| Formula | Space group | System | Functional | Result |
|---|---|---|---|---|
| MnFe2Co8Ni(010) surface | Cmm2 | slab thickness = 15.7 Å | GGA-PBEsol | mean distance to the nearest neighbour 2.422 Å; distance between the film's outermost nuclei 14.18 Å; shortest distance between two atoms 2.403 Å |
| SbSeCl | C2/m | sheet, 4 layers | HSE06+D3 | mean distance to the nearest neighbour 2.664 Å; height between the outermost atoms 22.23 Å; mean spacing of the layers 6.289 Å |
| Y3Pd3Ag2(10-11) surface | P63/mcm | slab thickness = 8.8 Å | GGA-PBEsol | mean distance to the nearest neighbour 2.740 Å; distance between the film's outermost nuclei 8.029 Å; shortest distance between two atoms 2.676 Å |
| Mg2RhAu(110) surface | P4/mmm | slab thickness = 9.1 Å | r²SCAN | mean distance to the nearest neighbour 2.684 Å; distance between the film's outermost nuclei 6.931 Å; shortest distance between two atoms 2.599 Å |